First-principles data

Crystal; Space group; Method; Remark; Maximum zone-center phonon frequency (no LO-TO splitting) [cm-1]
CsNa2P; Pmmn; PET-OMat-S (machine-learned potential); without LO-TO splitting; 215
Fe2Co3PtNi2; Pmm2; PBEsol; without LO-TO splitting; 277
Pt3SiGe4; Pm; PBEsol; without LO-TO splitting; 352
NbSiC2; P6_3mc; PET-OMAD-S (machine-learned potential); without LO-TO splitting; 719
C10H6Tl2F4N4; C2/m; rVV10; without LO-TO splitting; 3239
TaMoRuNi5; Pmm2; SevenNet-0 (machine-learned potential); without LO-TO splitting; 223
TaCoNiPt; F-43m; EAM (force field); without LO-TO splitting; 220
Sc4ZnC2Pb; P-6m2; PBEsol; without LO-TO splitting; 510
Mg2YIn3; Cmmm; MACE-MPA-0 (machine-learned potential); without LO-TO splitting; 204
L10 FePd; P4/mmm; r2SCAN; without LO-TO splitting; 248
MnAu6Li; C2/m; MACE-MPA-0 (machine-learned potential); without LO-TO splitting; 273
TaVN2; P-3m1; MACE-MPA-0 (machine-learned potential); without LO-TO splitting; 468
Ag2SiS3; Cmc2_1; PET-MAD-S 1.6 (machine-learned potential); without LO-TO splitting; 568
YNbS4; C2/c; MACE-MPA-0 (machine-learned potential); without LO-TO splitting; 366
K2CaH4; I4/mmm; PBEsol; without LO-TO splitting; 1267
LiMgAg2Au3; C2; MACE-MPA-0 (machine-learned potential); without LO-TO splitting; 263
Mg7MnO8; P4/mmm; SevenNet-l3i5 (machine-learned potential); without LO-TO splitting; 531
PtAu3Pd3Al; C2/c; r2SCAN; without LO-TO splitting; 232
BaLi4Sb2; R-3m; MACE-MPA-0 (machine-learned potential); without LO-TO splitting; 347
C4H8I4Sn; P-42_1c; CHGNet 0.3.0+D3(BJ) (machine-learned potential); without LO-TO splitting; 3127
UCuGa; P-62m; SevenNet-l3i5 (machine-learned potential); "doubtful: it relaxed to a cell whose proportions differ from the given one's by over 8%; without LO-TO splitting"; 291
Pt2NiAl3; P-4m2; PET-OMat-S (machine-learned potential); without LO-TO splitting; 337
TbPdAl5; P4/mmm; PBEsol; without LO-TO splitting; 329
MgTaOs2; P4/mmm; PBEsol; without LO-TO splitting; 353